## Sb3Al3N2As4 [P3m1]
revTPSS results
remark: doubtful: it includes the strain energy of another functional's geometry
ΔH_f: 0.06 eV/atom

## Sn5CdS6 [C2/m]
revTPSS results
remark: doubtful: it includes the strain energy of another functional's geometry
ΔH_f: -0.47 eV/atom

## TaIrCo4 [F-43m]
RPA@PBEsol results
remark: doubtful: it includes the strain energy of another functional's geometry
ΔH_f: -0.19 eV/atom

## SrAg2PbCl6 [R-3]
PET-OMat-S (machine-learned potential) results
ΔH_f: -1.42 eV/atom

## CsCuC2 [P4/mmm]
vdW-DF3-opt2 results
ΔH_f: 0.26 eV/atom

## Ag9Au [P4/mmm]
LDA results
remark: doubtful: it includes the strain energy of another functional's geometry
ΔH_f: 0.02 eV/atom

## BaPdGa3 [I4mm]
optB88-vdW results
remark: doubtful: it includes the strain energy of another functional's geometry
ΔH_f: -0.59 eV/atom

## Ag3Cu [I4/mmm]
PBEsol results
ΔH_f: 0.08 eV/atom

## CsTlPb2Cl6 [R3]
LAK results
remark: doubtful: it includes the strain energy of another functional's geometry
ΔH_f: -1.69 eV/atom

## YScSi [P4/nmm]
MACE-MPA-0 (machine-learned potential) results
ΔH_f: -0.66 eV/atom

## K2Sb2STe2Se [P1]
optB86b-vdW results
remark: doubtful: it includes the strain energy of another functional's geometry
ΔH_f: -0.61 eV/atom

## HfAu3 [I4/mmm]
r2SCAN results
ΔH_f: -0.45 eV/atom

## Ti7Ir [Pm-3]
PET-MAD-S 1.6 (machine-learned potential) results
ΔH_f: -0.25 eV/atom

## Hf2Zn [I4/mmm]
r2SCAN results
ΔH_f: -0.20 eV/atom

## HgCd3Te4 [I-42m]
MS1 results
ΔH_f: -0.40 eV/atom

## MoWNb2S4Se4 [Pmm2]
LDA results
remark: doubtful: it includes the strain energy of another functional's geometry
ΔH_f: -0.96 eV/atom